{"compound": "Zn2SnO4 (P4122) doped to 3.1×10²¹ cm⁻³ with Ce on the Zn sublattice (12.5% of sites)", "system": "charge-neutral periodic doping, site bonded to 4 oxygen atoms, cell fixed to the undoped r2SCAN lattice, no spin-orbit interaction", "method": "LAK on r2SCAN geometries", "remark": "the same calculation in HSE06 missed its lab check", "Fermi energy referenced to the VBM [eV]": 4.225, "shift of the absorption edge to higher energy [eV]": 1.960}